formula  space group  system  method  remark  Fermi contact hyperfine parameter a of ¹¹⁵In [MHz]  anisotropic ¹¹⁵In hyperfine interaction constant b (A∥ = a + 2b) [MHz]
bixbyite In2O3  Ia-3  Cu on In's site, charge -1, spin 1/2, on the In site with 6 O at a mean 2.19 Å, about C2 symmetry, nucleus: In with 6 O at 2.13 to 2.23 Å, 3.72 Å from the atom with the most spin, mean of 2 alike  DD-PBE0 on HSE06 geometries  the isotropic part lacks core polarization  -3.87  1.16